Simulation summary

[HSE06] B4CoFe6Mn (Cmm2, #35), neutral Co(Fe) center (next to 4 B, 1 Co, 7 Fe and 3 Mn), 36-atom supercell, referenced to the pure elements (remark: doubtful: it includes the strain energy of another functional's geometry): formation energy E_f = -0.05 eV
[PBEsol] As3Bi4 (R-3m, #166), neutral v(Bi) center (6-fold site), 28-atom cell, Bi-rich growth conditions: formation energy E_f = 0.63 eV
[GAM] CaClFeO2 (C2/m, #12), neutral v(Fe) center, 30 atoms/cell (remark: not the ground state): net spin magnetization integrated over the cell = 22 Bohr magnetons, maximum site-projected spin moment = 3.779 Bohr magnetons
[HSE06] Cd5Zn3Se6Te2 (R3m), neutral Cd-on-Te antisite (next to 4 Cd), 48-atom cell: calculated largest energy gap near the Fermi level = 0.509 eV, calculated HOMO-LUMO energy gap ΔE_HL = 0.509 eV